{"compound": "BiC2InY6", "space_group": "Fm-3m", "method": "MACE-MPA-0 (machine-learned potential)", "bulk elastic modulus [GPa]": 81}
{"compound": "Au3InSc4", "space_group": "R-3m", "method": "rMS-RPBEl", "mean atomic volume [Å³ per atom]": 20}
{"compound": "Pd3Sn4", "space_group": "C2/m", "method": "r2SCAN meta-GGA", "DOS within ~0.4 eV of EF [states/eV per atom]": 0.355}
{"compound": "AgIO2Sr2", "space_group": "R-3m", "method": "DFT (PBEsol)", "ε(0)": 8}